Calculated properties

crystal & system & theory & remark & net Ru loading per cycle at T = 400 °C [atoms/nm²] \\
\hline
thermal ALD of Ru on Ru(10-11) from Ru(cymene)(chd), then HCOOH & doses: 10 Pa for 2 s then 100 Pa for 10 s, with 5 s purges, chd: 1,3-cyclohexadiene, cymene: p-cymene & a mean-field microkinetic model on optB88-vdW//rev-vdW-DF2 (worse than guessing on published processes) & this model missed its lab check; the model has no sink for the precursor's carbon, so any that stays limits growth; self-limited growth & 0.78 \\